{"compound": "orthorhombic AgBaNaO₄Si", "space_group": "P2₁2₁2₁", "method": "r2SCAN", "ΔHf [eV atom⁻¹]": -2.34}
{"compound": "tetragonal pentavanadium trisilicide", "system": "(321) surface plane", "method": "r2SCAN", "specific surface energy [J/m²]": 2.66}
{"compound": "cubic CuNiZn₂", "space_group": "Fm3̄m", "system": "(110) surface plane", "method": "r2SCAN", "CH₃ adsorption energy (r2SCAN) [eV]": 0.82}
{"compound": "triclinic ordered As₄Se₀.₅S₂.₅", "space_group": "P1", "method": "an optimally tuned hybrid (PBE-based)", "tuned fraction of short-range exact exchange [%]": 30.3, "mean-square spread of the Wannier orbital chosen for optimal tuning [Å²]": 4.34}
{"compound": "tetragonal In₂Sb₄SnZn", "space_group": "I4̄2m", "system": "(103) surface plane", "method": "r2SCAN+rVV10", "specific surface energy [J/m²]": 0.67}
{"compound": "Sr6ScAl(BO3)6", "space_group": "R-3", "method": "r2SCAN", "mass per unit volume [g/cm³]": 4.19, "energy relative to the most stable decomposition products [meV per atom]": -17, "energy of cohesion [eV atom⁻¹]": 6.48}
{"compound": "In2W2O7", "space_group": "P21/c", "method": "r2SCAN+U+rVV10", "computed band gap [eV]": 1.16}
{"compound": "orthorhombic IrLa₂O₆", "space_group": "P2₁2₁2₁", "method": "r2SCAN", "K0 [GPa]": 115}
{"compound": "rhombohedral Ca₈Sn₂Te₉", "space_group": "R3̄m", "method": "r2SCANh", "atomic volume [Å³ per atom]": 33.6}
{"compound": "monoclinic F₃₂Ge₇Hf₄Mo", "space_group": "Pm", "system": "(102̄) surface plane", "method": "r2SCAN+rVV10", "specific surface energy [J/m²]": 0.16}
{"compound": "BeSi2Te", "space_group": "R3m", "method": "r2SCAN+rVV10", "magnetization M [μ_B/atom]": 0.00}
{"compound": "monoclinic GaHf₆N₃", "space_group": "P2₁/m", "system": "(301̄) surface plane", "method": "r2SCAN", "specific surface energy [J/m²]": 1.77}
{"compound": "MoPt5Si", "space_group": "P4/mmm", "method": "r2SCAN", "magnetization M [μ_B/atom]": 0.24}
{"compound": "orthorhombic ClCs₂F₄O₂Ta", "space_group": "Cmc2₁", "method": "r2SCAN+rVV10", "K0 [GPa]": 14}
{"compound": "YRu2Si2", "space_group": "I4/mmm", "method": "r2SCAN", "resistivity ρ at 300 K [μΩ-cm]": 15.3}
{"compound": "trigonal ordered Ga₀.₅Al₀.₅N", "space_group": "P3m1", "method": "HSE06", "computed band gap [eV]": 4.24}
{"compound": "Ca3Cu2", "space_group": "R-3", "method": "r2SCAN", "atomic volume [Å³ per atom]": 27.0}
{"compound": "tetragonal CoMn₂O₆", "space_group": "P4₂/mnm", "method": "r2SCAN+U", "computed band gap [eV]": 0.49}
{"compound": "Be3Al2Si3As8", "space_group": "P-4", "system": "Ga on Si's site", "method": "derived from HSE06, and from a hydrogen-like model (on r2SCAN's band mass), and from the study of a defect (r2SCAN, against HSE06's band edges)", "defect formation energy of ionised gallium at the valence band edge [eV]": 0.23}
{"compound": "monoclinic AgNb₃O₂₈Y₁₂", "space_group": "P2", "system": "(011) surface plane", "method": "r2SCAN", "remark": "may be polar", "specific surface energy [J/m²]": 1.14}
{"compound": "Li16Zn8Al16Se37S2", "space_group": "P1", "method": "r2SCAN+rVV10", "shear modulus [GPa]": 20, "Young's modulus [GPa]": 52}
{"compound": "KMg3Pd(AsO4)3", "space_group": "C2/c", "method": "HSE06", "computed band gap [eV]": 3.23}
{"compound": "orthorhombic BrF₃Ge₂", "space_group": "P2₁2₁2₁", "method": "HSE06", "computed minimum direct band gap [eV]": 4.47, "computed Eg^SOC [eV]": 4.43}
{"compound": "Fe2Pt3Al", "space_group": "C2/m", "method": "r2SCAN", "atomic volume [Å³ per atom]": 14.0}